DFT results

- dissociative electron attachment to gas-phase MoS yielding S⁻ and Mo: B2GP-PLYP-D3(BJ)//ωB97X-D3(BJ) (remark: not checked against measurements) thermochemical onset at 0 K 1.76 eV
- clean tungsten (110) surface, reaction MoCl5 → MoCl5* (between the inhibitors) at a full inhibitor layer of ethanol (bound by EtOH → C2H5O* + ½ H2; 6.7 per nm²), less one molecule per cell,, at a gas pressure of 10 Pa, in a 1.48 nm² simulation cell: transition-state theory on r²SCAN+rVV10 (remark: not checked against measurements; each molecule is taken to wait as the bound ion; from a constrained structure, not a true saddle; the adsorbed precursor is ionized, so this holds only at about one per cell; the inhibitors move aside, over an unknown barrier; the reference layer relaxed to a lower form; the top may be a constrained point on the way into the layer; with estimated vibrations) Arrhenius Ea of the reaction from the adsorbed state at 400 °C 0.89 eV, lg(A/s⁻¹) for the forward reaction of the adsorbed reactant, T = 400 °C 12.2, log10(k/s⁻¹) from the adsorbed state at 400 °C 5.5